r2SCAN+U predicts that MgVP2O7 (P-1) has a zz component of the Mg electric-field-gradient tensor in its principal axis system of 1.24 ×10²¹ V/m², an asymmetry parameter η of the Mg EFG tensor of 0.39, a Mg NQCC (absolute value) of 5.96 MHz, a max. NQR freq. (Mg) of 1.74 MHz, a zz component of the V electric-field-gradient tensor in its principal axis system of 2.94 ×10²¹ V/m² and an asymmetry parameter η of the V EFG tensor of 0.25.